(11-20) Ge3Si surface [P3m1], H-passivated thin film, t = 11.9 Å by PBEsol → EA 3.53 eV
yttrium tribromide [C2/m], sheet, 3-layer stack by r²SCAN+rVV10 → valence band maximum below the vacuum level 7.74 eV
manganese monoselenide [R-3m], neutral Mn-on-Se antisite, 28 atoms per supercell by PBE → total magnetic moment per cell 3 Bohr magnetons, largest local spin magnetic moment μ_spin 4.047 Bohr magnetons
(110) L10 NiCu surface, 8.7 Å thin film by PBEsol → work function 4.97 eV
Sn2Ge2Se2STe [Pm] by PET-MAD-S 1.6 (machine-learned potential) (remark: doubtful: it includes the strain energy of another functional's geometry) → enthalpy of mixing ΔH_mix from the Pm end members Sn2Ge2Se3Te and Sn2Ge2S3Te 5.687 meV atom⁻¹
In6Al [C2/m] by PBE → volume 26.1 Å^3/atom
TaSiC2 [P3m1], As substituting for C (site 1 of 6), 1 in 24 by r²SCAN → ΔE_sub 1.58 eV
Cd6SSe5 [R3], Sb substitutional on Cd (site 3 of 4), 1-in-12 replacement by AM05 (remark: doubtful: it includes the strain energy of another functional's geometry) → ΔE_sub 2.49 eV